[r2SCAN meta-GGA] Ba2NiRuTe6 (P2/m, #10): net spin moment = 0.0 μB/atom
[DFT (PBEsol)] ScHf2Ni9 (R-3m, #166): heat of formation = -0.5 eV/atom